DFT results

formula	case	theory	remark	¹⁷O QCC (C_Q) [MHz]	electric field gradient asymmetry parameter
amorphous oxide of In and Zn in the atomic ratio 1:2	O atom (bonded to 4 Zn at 1.94 to 2.04 Å), defect-free, quenched sample 7	r2SCAN	such values missed their lab check; a learned potential made the glass; the sign means little, as η is near 1	1.23	0.90